First-principles data

According to ωB97M-V//r2SCAN+rVV10 with a CCSD(T) cluster correction, the etch step (*O)SiF3 + CF2(g) → SiF3-CF2-*O (CF2 inserting into the Si-O back bond; once the site has reacted with 1 HF) on OH-terminated α-quartz SiO2(0001) (9.7 geminal silanols/nm²) (1.44 nm² cell) (remark: not checked against measurements) has an E_ads of the reactant prior to reaction (more negative = stronger binding) of -0.35 eV and a reaction energy from the separated reactants to the product of -0.38 eV. At the RPBE//r2SCAN+rVV10 level, the reaction Si2H6(g) → SiH3* + SiH3* (dissociative adsorption; the two halves go to facing atoms of two dimer rows) at whichever two nearby dimer atoms give the lowest path (bare Si and bare Si) on biaxially strained (+3.0%) clean Si(001)-(2×1) (2.51 nm² cell) (remark: not checked against measurements; a bare dimer is flat rather than buckled in some state; on this stretched face a flat dimer may be lower) shows an adsorption energy before reaction, E(adsorbed) − E(separated) of 0.13 eV, a reaction energy relative to the separated reactants of -1.57 eV and a reaction energy at the most stable site found, from separated reactants to product of -1.83 eV.